Simulation summary

With DFT-LDA, we obtain for GeSSe in P1 a calculated E_gap of 1.31 eV. Calculations on ordered Zr₀.₅Ti₀.₅N in R3̄m with LAK (remark: doubtful: it includes the strain energy of another functional's geometry) yield a ΔE (vs. C2/m phase) of -4.30 meV atom⁻¹. With DFT (PBE), we obtain for ordered Sn₀.₅Ge₀.₅O₂ in P2₁/c (under biaxial strain of +1% in the (001) plane) a longest Sn–X distance (X = first-shell neighbor) of 2.104 Å and an out-of-plane strain normal to (001) of -0.682 %. With DFT (PBE), we obtain for In2GaAs3 in I-4m2 (-1.6% biaxial strain in the (001) plane) (remark: without LO-TO splitting) a highest optical phonon frequency at Γ of 242 cm⁻¹. Calculations on Pd3Bi2S2 in R-3m (+2.4% shear strain between [0001] and [1-100]) with SevenNet-0 (machine-learned potential) yield a strain energy per atom of 0.538 meV atom⁻¹ and a shearing stress (τ) of 0.336 GPa. Calculations on Sc2AlBiO6 in R3 with DFT (PBEsol) yield a hole effective mass (harmonic mean over directions) of 2.627 m_0. With DFT (PBEsol), we obtain for Ti₃C₂Ge MAX phase (under biaxial strain of -0.8% in the (0001) plane) an out-of-plane strain normal to (0001) of 0.471 %. With rev-vdW-DF2, we obtain for CdGeO₂ in P4mm (at p = 1 GPa) (remark: doubtful: it relaxed to a cell whose proportions differ from the given one's by over 8%) a hole effective mass (harmonic mean over directions) of 1.106 m_0. With SCAN, we obtain for ordered HfSiSe₀.₅S₀.₅ in P4mm (remark: doubtful) an elastic tensor component C44 of 94.50 GPa, a Poisson's ratio (Voigt–Reuss–Hill average) of 0.224, a longitudinal acoustic velocity (polycrystalline average) of 5.157 km s⁻¹, a vt (polycrystal) of 3.076 km s⁻¹ and a Debye temperature from elastic constants of 392.4 K. With DFT (PBE), we obtain for CaIrO3-type Ga₂O₃ in Cmcm (remark: doubtful: it includes the strain energy of another functional's geometry) a formation energy from the elements of -1.51 eV atom⁻¹. When Ga2O3 (monoclinic, C2/m) is measured, the formation enthalpy is -1089.1 kJ/mol, or -2.2576 eV/atom (298 K). Calculations on intermetallic PtCuAl in F4̄3m with rSCAN yield a density of electronic states g(E) within roughly 0.2 eV on either side of the Fermi level of 0.381 states/eV per atom and a mean Fermi speed of 9.646 10⁵ m/s. With DFT (PBEsol), we obtain for ordered In₀.₈Al₀.₂P₀.₆Sb₀.₄ in Cm a mean distance d_avg of the 4 nearest atoms from the Al site of 2.488 Å. With DFT (r2SCAN), we obtain for Ca₂Ni₆P₅ (calcium nickel phosphide) in I4/mmm (uniaxial ε_[001] = +3%, ε⊥ = 0) a calculated E_gap of 0.00 eV. With PET-OMat-S (machine-learned potential), we obtain for CdMg4O5 in Cm a bulk elastic modulus of 108 GPa. Calculations on MgSnN₂ (magnesium tin nitride) in P3m1 ((0001)-plane biaxial strain: -3%, cell clamped out of plane) with MACE-MPA-0+D3(BJ) (machine-learned potential) (remark: without LO-TO splitting) yield a highest optical phonon frequency at Γ of 683 cm⁻¹. Calculations on cubic perovskite SnCsI₃ with B3PW91 yield a calculated lowest direct band-gap energy E_dir of 1.135 eV.